Calculated properties

mBEEF predicts that MgLa₂CoCu (space group P4/mmm, no. 123) (on the lattice of MgLa2CoAg) has a DOS within ~0.2 eV of EF of 0.642 states/eV per atom and a largest atomic spin magnetic moment of 0.000 μ_B.